Simulation summary

bare m-ZrO₂(1̄11) surface, surface Zr atom (bonded to 6 O, and to I of the adsorbate; 1.3 Å below the adsorbate-free surface's top heavy atom; one of 3 alike) beside reacted SiH2I2 (split into H2ISi (on O and Zr) and I (on Zr)), coverage 0.75 per nm² by PBEsol ΔSCF on r2SCAN+rVV10 geometries (remark: its lab check passed, but had no case like this; other products may be lower; less sure for a transition metal in a compound) => ΔE_B(Zr 3d5/2) relative to the substrate line -0.05 eV